Simulation summary

We ran DFT-r2SCAN on Fe 2p in bcc iron (space group Im$\bar{3}$m) (reference: LaFePO, in space group 129) and found that its binding energy from the Fermi level is 706.89 eV, its binding energy shift is 0.09 eV, its initial state part of the shift is -0.09 eV and its screening part of the shift is 0.19 eV.

We ran DFT-r2SCAN on rhombohedral Sr$_2$BN$_2$Br (space group R$\bar{3}$m) and found that its rms displacement at 298 K (Br, c) is 0.112 Å and its rms displacement at 298 K (Br, perpendicular to c) is 0.128 Å.

We ran r²SCAN + SOC on hole-type charge carriers in monoclinic barium triflate (BaC$_2$S$_2$O$_6$F$_6$) (space group C2/c) (remark: The holes are so heavy that they may hop rather than move in bands, which the calculation assumes) and found that its Seebeck coefficient at 300 K (doping 1e+18 per cm³) is 767 μV/K, its Seebeck coefficient at 300 K (doping 1e+19 per cm³) is 568 μV/K, its Seebeck coefficient at 300 K (doping 1e+20 per cm³) is 370 μV/K and its Seebeck coefficient at 300 K (doping 1e+21 per cm³) is 170 μV/K.

When n-type carriers in monoclinic AgZn$_2$GaSe$_4$ (space group Pm) is calculated with r²SCAN + SOC (remark: The undoped crystal's own electrons and holes change the coefficient by 10 μV/K or more up to 10¹⁸ per cm³ at 300 K, up to 10¹⁹ at 600 K and up to 10¹⁹ at 900 K, and the second set's often at heavier doping and lower temperature too. Those values hang on the gap, and on giving electrons and holes the same relaxation time. r2SCAN usually makes a gap too narrow. HSE06 gives these bands a gap of 0.53 eV), the Seebeck coefficient at 300 K (doping 1e+18 per cm³) is -84 μV/K, the Seebeck coefficient at 300 K (doping 1e+19 per cm³) is -74 μV/K and the Seebeck coefficient at 300 K (doping 1e+20 per cm³) is -27 μV/K.